DFT results

crystal; symmetry; functional; result
Mg2Pd8Al; C2/m; r2SCAN; "plasma frequency 4.30 eV; root-mean-square Fermi velocity 6.08 ×10⁵ m/s; bulk resistivity × electron mean free path 17.5 ×10⁻¹⁶ Ω m²; plasma frequency along the direction where it is lowest 3.40 eV; ħω_p (max) 4.89 eV; resistivity–mean free path product along the best axis 14.4 ×10⁻¹⁶ Ω m²"
CeAcSbO2; I4mm; r2SCAN; "plasma frequency 2.39 eV; root-mean-square Fermi velocity 3.09 ×10⁵ m/s; bulk resistivity × electron mean free path 33.5 ×10⁻¹⁶ Ω m²; plasma frequency along the direction where it is lowest 0.39 eV; ħω_p (max) 2.91 eV; resistivity–mean free path product along the best axis 22.8 ×10⁻¹⁶ Ω m²"
Ba2PdCu3; Fmmm; r2SCAN; "plasma frequency 3.66 eV; root-mean-square Fermi velocity 5.68 ×10⁵ m/s; bulk resistivity × electron mean free path 22.1 ×10⁻¹⁶ Ω m²; plasma frequency along the direction where it is lowest 2.98 eV; ħω_p (max) 4.02 eV; resistivity–mean free path product along the best axis 18.3 ×10⁻¹⁶ Ω m²"
Rh2FeSn; I4/mmm; r2SCAN; "plasma frequency 5.14 eV; root-mean-square Fermi velocity 7.64 ×10⁵ m/s; bulk resistivity × electron mean free path 15.9 ×10⁻¹⁶ Ω m²; plasma frequency along the direction where it is lowest 4.25 eV; ħω_p (max) 6.58 eV; resistivity–mean free path product along the best axis 9.79 ×10⁻¹⁶ Ω m²"
Gd2Pt; Pnma; r2SCAN; "plasma frequency 2.76 eV; root-mean-square Fermi velocity 2.93 ×10⁵ m/s; bulk resistivity × electron mean free path 21.3 ×10⁻¹⁶ Ω m²; plasma frequency along the direction where it is lowest 2.31 eV; ħω_p (max) 3.03 eV; resistivity–mean free path product along the best axis 17.1 ×10⁻¹⁶ Ω m²"
Ag3As; Pm-3m; r2SCAN; "plasma frequency 7.04 eV; root-mean-square Fermi velocity 10.5 ×10⁵ m/s; bulk resistivity × electron mean free path 10.7 ×10⁻¹⁶ Ω m²"
SrRuZn2Ga; P4/mmm; r2SCAN; "plasma frequency 4.26 eV; root-mean-square Fermi velocity 7.03 ×10⁵ m/s; bulk resistivity × electron mean free path 20.9 ×10⁻¹⁶ Ω m²; plasma frequency along the direction where it is lowest 3.85 eV; ħω_p (max) 4.98 eV; resistivity–mean free path product along the best axis 15.4 ×10⁻¹⁶ Ω m²"
YIr4Ge6; I-42m; r2SCAN; "plasma frequency 2.87 eV; root-mean-square Fermi velocity 5.31 ×10⁵ m/s; bulk resistivity × electron mean free path 32.8 ×10⁻¹⁶ Ω m²; plasma frequency along the direction where it is lowest 0.87 eV; ħω_p (max) 3.47 eV; resistivity–mean free path product along the best axis 22.7 ×10⁻¹⁶ Ω m²"
Ca3PtAl3Si2; P-62m; r2SCAN; "plasma frequency 3.34 eV; root-mean-square Fermi velocity 4.94 ×10⁵ m/s; bulk resistivity × electron mean free path 24.8 ×10⁻¹⁶ Ω m²; plasma frequency along the direction where it is lowest 2.84 eV; ħω_p (max) 3.56 eV; resistivity–mean free path product along the best axis 22.7 ×10⁻¹⁶ Ω m²"
Y3RhSi3; C2/m; r2SCAN; "plasma frequency 2.21 eV; root-mean-square Fermi velocity 2.72 ×10⁵ m/s; bulk resistivity × electron mean free path 29.0 ×10⁻¹⁶ Ω m²; plasma frequency along the direction where it is lowest 1.91 eV; ħω_p (max) 2.52 eV; resistivity–mean free path product along the best axis 22.1 ×10⁻¹⁶ Ω m²"
CrCo5Al6; Cmmm; r2SCAN; "plasma frequency 3.85 eV; root-mean-square Fermi velocity 5.52 ×10⁵ m/s; bulk resistivity × electron mean free path 19.5 ×10⁻¹⁶ Ω m²; plasma frequency along the direction where it is lowest 3.22 eV; ħω_p (max) 4.31 eV; resistivity–mean free path product along the best axis 15.6 ×10⁻¹⁶ Ω m²"
ScCuAs2; I4/mmm; r2SCAN; "plasma frequency 5.20 eV; root-mean-square Fermi velocity 9.84 ×10⁵ m/s; bulk resistivity × electron mean free path 20.3 ×10⁻¹⁶ Ω m²; plasma frequency along the direction where it is lowest 1.50 eV; ħω_p (max) 6.28 eV; resistivity–mean free path product along the best axis 14.2 ×10⁻¹⁶ Ω m²"
Be; P63/mmc; r2SCAN; "plasma frequency 5.95 eV; root-mean-square Fermi velocity 13.8 ×10⁵ m/s; bulk resistivity × electron mean free path 19.6 ×10⁻¹⁶ Ω m²; plasma frequency along the direction where it is lowest 4.98 eV; ħω_p (max) 6.37 eV; resistivity–mean free path product along the best axis 17.6 ×10⁻¹⁶ Ω m²"
Mg3HfZr12; P4/mmm; r2SCAN; "plasma frequency 2.41 eV; root-mean-square Fermi velocity 2.18 ×10⁵ m/s; bulk resistivity × electron mean free path 20.2 ×10⁻¹⁶ Ω m²; plasma frequency along the direction where it is lowest 2.02 eV; ħω_p (max) 2.59 eV; resistivity–mean free path product along the best axis 17.0 ×10⁻¹⁶ Ω m²"
Ba5RhAg2; C2/c; r2SCAN; "plasma frequency 1.45 eV; root-mean-square Fermi velocity 2.10 ×10⁵ m/s; bulk resistivity × electron mean free path 52.7 ×10⁻¹⁶ Ω m²; plasma frequency along the direction where it is lowest 1.26 eV; ħω_p (max) 1.64 eV; resistivity–mean free path product along the best axis 44.0 ×10⁻¹⁶ Ω m²"
La7Fe4C9; C2/m; r2SCAN; "plasma frequency 1.32 eV; root-mean-square Fermi velocity 2.24 ×10⁵ m/s; bulk resistivity × electron mean free path 68.1 ×10⁻¹⁶ Ω m²; plasma frequency along the direction where it is lowest 0.83 eV; ħω_p (max) 1.72 eV; resistivity–mean free path product along the best axis 47.1 ×10⁻¹⁶ Ω m²"
Sr8RhAg2; C2/m; r²SCAN+rVV10; "plasma frequency 1.72 eV; root-mean-square Fermi velocity 3.19 ×10⁵ m/s; bulk resistivity × electron mean free path 58.1 ×10⁻¹⁶ Ω m²; plasma frequency along the direction where it is lowest 1.65 eV; ħω_p (max) 1.80 eV; resistivity–mean free path product along the best axis 54.3 ×10⁻¹⁶ Ω m²"
CdPdRh2O6; Cmmm; r2SCAN; "plasma frequency 2.02 eV; root-mean-square Fermi velocity 2.02 ×10⁵ m/s; bulk resistivity × electron mean free path 27.2 ×10⁻¹⁶ Ω m²; plasma frequency along the direction where it is lowest 1.21 eV; ħω_p (max) 2.35 eV; resistivity–mean free path product along the best axis 18.7 ×10⁻¹⁶ Ω m²"
Sc6Ni2Ag; Immm; r2SCAN; "plasma frequency 1.54 eV; root-mean-square Fermi velocity 1.33 ×10⁵ m/s; bulk resistivity × electron mean free path 30.2 ×10⁻¹⁶ Ω m²; plasma frequency along the direction where it is lowest 1.31 eV; ħω_p (max) 1.90 eV; resistivity–mean free path product along the best axis 20.4 ×10⁻¹⁶ Ω m²"
CaNi2Cu3; P6/mmm; r2SCAN; "plasma frequency 4.56 eV; root-mean-square Fermi velocity 5.00 ×10⁵ m/s; bulk resistivity × electron mean free path 12.6 ×10⁻¹⁶ Ω m²; plasma frequency along the direction where it is lowest 4.53 eV; ħω_p (max) 4.57 eV; resistivity–mean free path product along the best axis 12.4 ×10⁻¹⁶ Ω m²"
BaPt2ZnGa; I-4m2; r2SCAN; "plasma frequency 5.01 eV; root-mean-square Fermi velocity 6.76 ×10⁵ m/s; bulk resistivity × electron mean free path 13.9 ×10⁻¹⁶ Ω m²; plasma frequency along the direction where it is lowest 4.43 eV; ħω_p (max) 5.27 eV; resistivity–mean free path product along the best axis 12.5 ×10⁻¹⁶ Ω m²"
TiV5; Cmmm; r2SCAN; "plasma frequency 4.03 eV; root-mean-square Fermi velocity 2.59 ×10⁵ m/s; bulk resistivity × electron mean free path 8.55 ×10⁻¹⁶ Ω m²; plasma frequency along the direction where it is lowest 3.70 eV; ħω_p (max) 4.61 eV; resistivity–mean free path product along the best axis 6.41 ×10⁻¹⁶ Ω m²"
Y4Ge2SeS; P2/m; r2SCAN; "plasma frequency 2.01 eV; root-mean-square Fermi velocity 5.16 ×10⁵ m/s; bulk resistivity × electron mean free path 66.1 ×10⁻¹⁶ Ω m²; plasma frequency along the direction where it is lowest 1.81 eV; ħω_p (max) 2.18 eV; resistivity–mean free path product along the best axis 57.9 ×10⁻¹⁶ Ω m²"
Ni6Ge5; C2/m; r2SCAN; "plasma frequency 3.18 eV; root-mean-square Fermi velocity 4.16 ×10⁵ m/s; bulk resistivity × electron mean free path 21.4 ×10⁻¹⁶ Ω m²; plasma frequency along the direction where it is lowest 2.68 eV; ħω_p (max) 3.52 eV; resistivity–mean free path product along the best axis 18.6 ×10⁻¹⁶ Ω m²"
Cr5Rh; Cmmm; r2SCAN; "plasma frequency 3.46 eV; root-mean-square Fermi velocity 3.32 ×10⁵ m/s; bulk resistivity × electron mean free path 15.7 ×10⁻¹⁶ Ω m²; plasma frequency along the direction where it is lowest 3.05 eV; ħω_p (max) 3.74 eV; resistivity–mean free path product along the best axis 13.6 ×10⁻¹⁶ Ω m²"
Sr2MgAu3Sb4; P-4m2; r²SCAN+rVV10; "plasma frequency 4.11 eV; root-mean-square Fermi velocity 10.5 ×10⁵ m/s; bulk resistivity × electron mean free path 33.3 ×10⁻¹⁶ Ω m²; plasma frequency along the direction where it is lowest 0.89 eV; ħω_p (max) 5.00 eV; resistivity–mean free path product along the best axis 22.8 ×10⁻¹⁶ Ω m²"
V4MnRh5; P4/mmm; r2SCAN; "plasma frequency 4.49 eV; root-mean-square Fermi velocity 3.61 ×10⁵ m/s; bulk resistivity × electron mean free path 9.59 ×10⁻¹⁶ Ω m²; plasma frequency along the direction where it is lowest 3.67 eV; ħω_p (max) 4.85 eV; resistivity–mean free path product along the best axis 8.47 ×10⁻¹⁶ Ω m²"
LaAu5Ge2; Immm; r2SCAN; "plasma frequency 4.57 eV; root-mean-square Fermi velocity 6.94 ×10⁵ m/s; bulk resistivity × electron mean free path 17.2 ×10⁻¹⁶ Ω m²; plasma frequency along the direction where it is lowest 4.35 eV; ħω_p (max) 4.94 eV; resistivity–mean free path product along the best axis 14.8 ×10⁻¹⁶ Ω m²"
BaCaCuGeSi2; Fmmm; r2SCAN; "plasma frequency 1.61 eV; root-mean-square Fermi velocity 3.81 ×10⁵ m/s; bulk resistivity × electron mean free path 76.8 ×10⁻¹⁶ Ω m²; plasma frequency along the direction where it is lowest 0.96 eV; ħω_p (max) 2.37 eV; resistivity–mean free path product along the best axis 36.5 ×10⁻¹⁶ Ω m²"
Ag2BiSbTe4; I-4m2; r²SCAN+rVV10; "plasma frequency 2.21 eV; root-mean-square Fermi velocity 4.92 ×10⁵ m/s; bulk resistivity × electron mean free path 55.6 ×10⁻¹⁶ Ω m²; plasma frequency along the direction where it is lowest 1.43 eV; ħω_p (max) 2.51 eV; resistivity–mean free path product along the best axis 45.1 ×10⁻¹⁶ Ω m²"
Ti4MnCo5; P4/mmm; r2SCAN; "plasma frequency 3.31 eV; root-mean-square Fermi velocity 3.46 ×10⁵ m/s; bulk resistivity × electron mean free path 16.5 ×10⁻¹⁶ Ω m²; plasma frequency along the direction where it is lowest 2.88 eV; ħω_p (max) 3.51 eV; resistivity–mean free path product along the best axis 14.9 ×10⁻¹⁶ Ω m²"
ordered Ba0.5Sr1.5Au; C2/m; r2SCAN; "plasma frequency 1.84 eV; root-mean-square Fermi velocity 2.92 ×10⁵ m/s; bulk resistivity × electron mean free path 46.2 ×10⁻¹⁶ Ω m²; plasma frequency along the direction where it is lowest 1.80 eV; ħω_p (max) 1.92 eV; resistivity–mean free path product along the best axis 45.1 ×10⁻¹⁶ Ω m²"